DFT results

r2SCAN+rVV10, harmonic run on silver tungsten selenide Ag₂WSe₄ (I4̄2m), element: Ag finished: root-mean-square displacement of Ag along one axis at 298 K by r2SCAN = 0.173 Å